DFT results

Within DFT-PBEsol, ordered Hf0.5Ti0.5CuGe (Cmcm, #63) is found to have an electronic density of states near the Fermi level (within about 0.4 eV) of 0.369 states/eV per atom and a configurational energy (I4mm ordering taken as zero) of 0.784 meV atom⁻¹.
ordered Ta0.5Nb0.5N (P-6, #174) (applied [11-20]–[1-100] shear of +0.75%) was studied in DFT-PBE, where its electronic density of states near the Fermi level (within about 0.4 eV) equals 0.126 states/eV per atom.
RhPtO4 (Pmmm, #47) ((001) plane strained biaxially by +2.4%, remaining dimensions unchanged) was studied in optB88-vdW, where its electronic density of states near the Fermi level (within about 0.4 eV) equals 0.641 states/eV per atom.
Zr5Ge3 (P63/mcm, #193) (+3% uniaxial deformation along [0001]) was studied in DFT-r2SCAN, where its electronic density of states near the Fermi level (within about 0.4 eV) equals 0.501 states/eV per atom.
Within DFT-r2SCAN, TaNbCN (P-6, #174) (-1% uniaxial deformation along [0001]) is found to have an electronic density of states near the Fermi level (within about 0.4 eV) of 0.346 states/eV per atom.
VWO5 (Pmn21) (no spin) was studied in DFT-r2SCAN, where its electronic density of states near the Fermi level (within about 0.4 eV) equals 0.340 states/eV per atom.
Within DFT-PBE, PdSe (P42/m, #84) (-2% uniaxial deformation along [100]) is found to have an electronic density of states near the Fermi level (within about 0.4 eV) of 0.220 states/eV per atom.
Within DFT-PBE, TaNbVN3 (P-6m2) (P-6m2 order with 0% unlike pairs) is found to have an electronic density of states near the Fermi level (within about 0.4 eV) of 0.164 states/eV per atom and a configurational energy (P3m1 ordering taken as zero) of 0.325 meV atom⁻¹.
ordered WReSe3.5Te0.5 (Pm, #6) was studied in PBE+D3(BJ), where its electronic density of states near the Fermi level (within about 0.4 eV) equals 0.172 states/eV per atom.
Within DFT (LDA), TiV4Si3 (I4/mcm, #140) is found to have an electronic density of states near the Fermi level (within about 0.4 eV) of 0.855 states/eV per atom.
Within DFT-PBE, YNi2Al3 (P6/mmm, #191) (remark: doubtful: the average over energy may be far from the value at the Fermi level itself, and can even change the other way) is found to have an electronic density of states near the Fermi level (within about 0.4 eV) of 0.477 states/eV per atom.
Within DFT-r2SCAN, CeYNi6B4 (P6/mmm, #191) is found to have an electronic density of states near the Fermi level (within about 0.4 eV) of 0.710 states/eV per atom, a spin polarisation near the Fermi level of 23.19 % and a largest single-site spin moment (m_max) of 0.664 μ_B.
HfNb3O8 (Immm, #71) ((001) biaxial strain, ε = -2.4%) was studied in DFT-r2SCAN, where its electronic density of states near the Fermi level (within about 0.4 eV) equals 0.351 states/eV per atom, its strain energy equals 28.08 meV atom⁻¹ and its mean in-plane stress (negative in compression) equals -16.47 GPa.
K3W4O12 (Im-3m, #229) (+2% uniaxial deformation along [001]) was studied in DFT-r2SCAN, where its electronic density of states near the Fermi level (within about 0.4 eV) equals 0.179 states/eV per atom.
BaSrAu10 (P6/mmm) (+1.6% uniaxial strain along [0001]) was studied in DFT-PBEsol, where its electronic density of states near the Fermi level (within about 0.4 eV) equals 0.349 states/eV per atom.
Within DFT-PBEsol, W3VS5Se3 (P3m1, #156) ((0001) plane strained biaxially by +3%, remaining dimensions unchanged) is found to have an electronic density of states near the Fermi level (within about 0.4 eV) of 0.167 states/eV per atom, a spin polarisation near the Fermi level of -24.02 % and a largest single-site spin moment (m_max) of 0.946 μ_B.